Calculated properties

Q: What does r²SCAN give for V3GaC2 in P6_3/mmc?
A: The density is 6.31 g/cm³, the energy above competing phases is -4 meV/atom, the cohesive energy is 5.95 eV/atom and the states at Fermi level is 0.57 per eV per atom.

Q: What does HSE06+D3 give for Ag2CdGeTe4 in I-4?
A: The computed band gap is 1.0 eV.

Q: What does r²SCAN give for the Ta2Nb6O (103) surface in I4/mmm?
A: The work function is 3.8 eV.

Q: What does r²SCANh give for CaMo2O7 in P2_1?
A: The computed band gap is 4.9 eV.